Calculated properties

Calculations on Co2Sn3 [R-3c] with r2SCAN meta-GGA yield an energy of formation of 0.14 eV/atom.
With vdW-DF-cx, we obtain for Y3Li4Ge4 [Immm, no. 71] (remark: doubtful: it includes the strain energy of another functional's geometry) an energy of formation of -0.71 eV/atom.